Q: What does DFT (PBEsol) give for HfZrTiNi4As3P (space group Pm)?
A: The energy of mixing from HfZrTiNi4As4 and HfZrTiNi4P4 in the Pm structure is 4.211 meV/atom.

Task: estimate the DFT (PBEsol) result for HfZrTiNi4AsP3 (space group Pm).
Answer: energy of mixing from HfZrTiNi4As4 and HfZrTiNi4P4 in the Pm structure -13.63 meV/atom